Simulation summary

PBEsol predicts that rhombohedral NiAgCu3 (R3m, no. 160) has a volume of 12.3 Å³ per atom.